DFT results

Task: estimate the DFT (r2SCAN) result for Cs2CoRhS4 [Imm2, no. 44].
Answer: mean distance from Rh to its 4 nearest neighbours 2.254 Å